DFT results

wurtzite Al0.75Sc0.25N with As on 2.08% of the anion sites, stress-free, one quasi-random Al36Sc12N47As cell
functional: r2SCAN+rVV10
average Born effective charge of As perpendicular to the c axis: -1.61 e
mean transverse (Born) effective charge Z*T of As for displacement and polarization along c: -2.64 e